Simulation summary

gas-phase dissociation GaMe(dmae) → GaMe + dmae, dmae: 2-dimethylaminoethoxo by PBE0-D3(BJ)//ωB97X-D3(BJ) (remark: not checked against measurements) → bond dissociation energy (BDE) at 0 K 2.70 eV
the gas-phase ion-pair formation e⁻ + BO2 → BO⁻ + O⁺ + e⁻ by B2GP-PLYP-D3(BJ)//ωB97X-D3(BJ) (remark: not checked against measurements) → minimum energy thermochemically required for the reaction at 0 K 16.61 eV
aqueous cleavage of the Si-Si bond of SiH2(OH)-SiH2CH3 (a cluster model of carbon-doped silicon) by F⁻, explicit solvation by 3 further H2O, 1 mol dm⁻³ etchant, associative mechanism as an alternative to the lowest route found by ωB97M-V/C-PCM//B3LYP-D4 (remark: this method missed its lab check; rough, as a constrained structure stands in for a saddle) → maximum Gibbs energy rise from the reactants or any minimum to a later transition state at 25 °C 79.4 kJ mol⁻¹
gaseous Cr(CO)3, name: tricarbonylchromium by ωB97M-V//ωB97X-D3(BJ) (remark: a ground state's spin is unsure) → ΔE_elec(singlet − quintet) 0.16 eV, spin-state splitting E_triplet − E_quintet (no ZPE) 0.47 eV